Computed values

When the vacancy–B complex (V_N–B_Al) in wurtzite aluminum nitride in P63mc, #186 (charge -1, C1 symmetry) is calculated with RPBE at r²SCAN's lattice, the mean distance from B to 2 N neighbours (for the defect's B) is 1.542 Å.